| Formula | Space group | Case | observed | Functional | Result |
|---|---|---|---|---|---|
| HfZrSnO6 | P3m1 | - | - | MACE-MPA-0 (machine-learned potential) | c44 167.1 GPa; Poisson's ratio ν_H in the Hill approximation 0.328; isotropic aggregate V_P 6.777 km/s; shear sound speed (polycrystalline) 3.431 km/s; Debye temperature from elastic constants 512.4 K |
| IrRh3 | P-6m2 | - | - | LAK | D(E_F) 1.237 states/eV per atom |
| rhombohedral SbI3 | - | +0.5% (0001) biaxial strain | unstrained SbI3 (R-3): density 4.85 g/cm³ (299 K); unstrained SbI3 (trigonal (red), AsI3 type, R-3): a = 7.485, c = 20.93 Å (298 K, X-ray powder diffraction) | PBE+D3(BJ) | length of lattice vector a 7.430 Å; unit-cell edge length c 20.42 Å; ρ_calc 5.128 g/cm³; average nearest-neighbor distance ⟨d_NN⟩ 3.018 Å; minimum first-shell distance around I 3.018 Å; d_max from I to its first coordination shell 3.056 Å |
| InS | - | 2D form, uniaxial strain of +4.5% parallel to the shortest primitive vector, no Poisson relaxation | - | HSE06@PBE | IP 6.7 eV |